DFT results

formula, space group, system, functional, remark, result, experimental value
(100) Ni5CoRh4 surface, C2/m, 6.4 Å film, DFT (r2SCAN), -, E_vac − E_F 4.57 eV, -
(001) PdCs2H2 surface, Pnnm, 10.8 Å film, mTASK, -, IP 2.26 eV, -
Al3GaN2P2, P3m1, "indium dopant on a gallium site (InGa), 1 in 4", DFT (r2SCAN), -, substitution energy 0.41 eV, -
(010) ZnCa3 surface, Pnma, 5.0 Å film, r2SCAN+rVV10, -, density of states N(E) averaged over approximately E_F ± 0.2 eV 1.002 states/eV per atom, -
Pt3Rb2Se4, Fmmm, "chlorine dopant on a selenium site (ClSe), 6.25% Cl", DFT (r2SCAN), -, lattice parameter a 6.545 Å; unit cell dimension b 11.36 Å; unit-cell edge length c 13.52 Å; mean dopant–neighbour distance over the 3 closest atoms 2.911 Å; ΔV_atom/V_atom 0.151 %, -
Sc4AsBi3, Cmmm, "neutral missing bismuth atom (VBi) (site 1 of 2), 32-atom cell", DFT (r2SCAN), -, average outward relaxation of the first-neighbor shell around the defect 0.220 Å; max. displacement of host atoms 0.233 Å, -
Cd3Zn2SeTe4, I-4m2, "(100) surface, 6.6 Å film", BEEF-vdW, -, IP 5.41 eV, -
InAlP2, Aem2, -, r2SCAN+rVV10+SOC, -, theoretical width of the largest electronic gap close to E_F 1.785 eV; theoretical occupied-unoccupied gap 1.785 eV, "Al0.5In0.5P (alloy, F-43m): smallest direct gap 2.61 eV (film, 6e+17 carriers per cm³, p-type cladding layer in laser structure, photoreflectance)"
(110) AlZn3Zr4 surface, P4/mmm, 6.5 Å film, hybrid DFT (HSE06), -, theoretical band gap 0.00 eV, -
PbUO4, Pbcm, "sulfur dopant on an oxygen site (SO) (2-fold site), 6.25% S", hybrid DFT (HSE06), -, theoretical width of the largest electronic gap close to E_F 2.982 eV; theoretical occupied-unoccupied gap 2.982 eV, -
ZrMgSb2, P-3m1, "silver dopant on a magnesium site (AgMg), 1 in 9", DFT (LDA), -, density of states N(E) averaged over approximately E_F ± 0.4 eV 0.348 states/eV per atom, -
GaCu4Ge, C2/m, -, r2SCAN+D3(BJ)-ATM+SOC, -, density of states N(E) averaged over approximately E_F ± 0.4 eV 0.218 states/eV per atom, -
HfAuIn, P-6m2, "(11-20) surface, 7.0 Å film", DFT (r2SCAN), -, density of states N(E) averaged over approximately E_F ± 0.2 eV 0.772 states/eV per atom, -
Mo2Ti4Si5, C2/c, "antimony dopant on a silicon site (SbSi) (next to 4 Mo, 3 Si and 3 Ti), 1 in 20", DFT (r2SCAN), -, density of states N(E) averaged over approximately E_F ± 0.4 eV 0.470 states/eV per atom, -
ordered PtSe0.25S0.75, Pm-3m, -, DFT (LDA), doubtful: it includes the strain energy of another functional's geometry, formation energy per atom -0.09 eV atom⁻¹, -
CaAuGa, C2/m, "(001) surface, 10.7 Å film", hybrid DFT (HSE06), -, density of states N(E) averaged over approximately E_F ± 0.2 eV 0.320 states/eV per atom, -
Ag2ThBa2Se5, C2/m, "lanthanum dopant on a barium site (LaBa), 1 in 6", hybrid DFT (HSE06), doubtful: it includes the strain energy of another functional's geometry, substitution energy 0.61 eV, -
Sn2Zr2S7Se, Pm, "isolated sheet, 1 layer", vdW-DF2, -, directionally averaged hole effective mass (harmonic mean) 0.384 m0, -
(100) InPt2Np2 surface, P4/mbm, 7.6 Å film, hybrid DFT (HSE06), not the ground state, theoretical band gap 0.00 eV, -
Sc4Rh2NiGa, R-3m, -, PET-OMat-S (machine-learned potential), -, bulk modulus K 111 GPa, -
(100) Pd2RhFe3 surface, Cmmm, 5.7 Å film, DFT (r2SCAN), doubtful: it includes the strain energy of another functional's geometry, surface energy σ 2.02 J m⁻², -
vacancy-ordered double perovskite Cs2SnBr6, Fm-3m, "(111) surface, 12.5 Å film", DFT (r2SCAN), -, IP 6.56 eV, -
titanium trichloride, C2/c, -, DFT (r2SCAN), "doubtful: the cells may differ in a second way, such as a distortion that only some of them made, so their differences needn't come from the stated change", theoretical band gap 0.21 eV, -
FePt3Ga, C2/c, -, DFT-PBEsol, -, volume 14.3 Å3/atom, -